formula	case	theory	remark	Mo 3d5/2 core-electron binding energy (CEBE) from E$_F$ on a scale anchored to one measured line [eV]	Mo 3d5/2 BE shift from the substrate signal [eV]	Mo 3d5/2 CLS in the initial-state approximation, relative to the substrate peak [eV]	final-state component of the Mo 3d5/2 CLS (referenced to the substrate line) [eV]
clean Mo(110)	surface Mo atom (bonded to 10 Mo, and to C of the adsorbate; level with the adsorbate-free surface's top heavy atom; one of 3 alike) beside the adsorbed product of the step AlMe3 → AlMe2* + Me*, 0.89 nm⁻² coverage	r²SCAN ΔSCF on r²SCAN+rVV10 geometries	its lab check passed, but had no case like this; the product may have lower forms	227.72	-0.17	-0.03	-0.14